Calculated properties

[r²SCAN] AgCuZnGeTe4 [I-4], +1.5% biaxial strain in the (001) plane: mean density of states in a window of roughly ±0.2 eV centred on EF = 0.075 states/eV per atom, strain-induced change in total energy = 2.208 meV per atom, average in-plane stress (tensile positive) = 0.801 GPa